Calculated properties

Formula & System & Theory & Remark & Thermochemical threshold at 0 K [eV] \\
\hline
gas-phase dissociative electron attachment e⁻ + SnMe3(GeH3) → SnMe2(GeH3)⁻ + CH3 & - & ωB97M-V//ωB97X-D3(BJ) & not checked against measurements & 0.90 \\
the gas-phase dissociative ionization e⁻ + ZnEt → Zn⁺ + C2H5 + 2 e⁻ & - & r²SCAN-D4//ωB97X-D3(BJ) & not checked against measurements & 9.90 \\
gas-phase dissociative electron attachment e⁻ + SiH2(SMe2) → SiH2⁻ + Me2S & - & CCSD(T)//ωB97X-D3(BJ) & not checked against measurements & 0.01 \\
gas-phase ion-pair formation e⁻ + BMe2(OtBu) → BMe2⁺ + OtBu⁻ + e⁻ & - & r²SCAN-D4//ωB97X-D3(BJ) & not checked against measurements & 9.82 \\
the gas-phase dissociative ionization e⁻ + SiMe3(OEt) → SiMe3 + OEt⁺ (rearranged) + 2 e⁻ & - & PBE0-D3(BJ)//ωB97X-D3(BJ) & not checked against measurements & 11.12 \\
gas-phase dissociative electron attachment e⁻ + InMe2Cl → InMeCl⁻ + CH3 & - & r²SCAN-D4//ωB97X-D3(BJ) & not checked against measurements & 0.39 \\
gas-phase dissociative ionization e⁻ + HfF4(py) → HfF4 + pyridine⁺ + 2 e⁻ & py: pyridine & r²SCAN-D4//ωB97X-D3(BJ) & not checked against measurements & 9.93 \\
gas-phase dissociative attachment (e + NiBr(NH$_2$) → NH$_2$⁻ + NiBr) & - & PBE0-D3(BJ)//ωB97X-D3(BJ) & not checked against measurements & 2.53 \\
gas-phase dissociative electron attachment e⁻ + MgCl(SMe) → Mg(SMe)⁻ + Cl & - & PBE0-D3(BJ)//ωB97X-D3(BJ) & not checked against measurements & 3.31 \\
the gas-phase ion-pair formation e⁻ + WCp(CO)(NO) → W(CO)(NO)⁺ + Cp⁻ + e⁻ & - & PBE0-D3(BJ)//ωB97X-D3(BJ) & not checked against measurements; the double hybrid and the other functionals disagree; a ground state's spin is unsure & 10.67 \\
Ir⁻ production from gas-phase IrF by electron attachment with F atom loss & - & ωB97M-V//ωB97X-D3(BJ) & not checked against measurements; unsure, as CCSD(T) disagrees; includes a large, rough spin-orbit shift & 2.78 \\
the gas-phase dissociative electron attachment e⁻ + InMe(iBu) → In(iBu) + CH3⁻ & - & r²SCAN-D4//ωB97X-D3(BJ) & not checked against measurements & 1.25 \\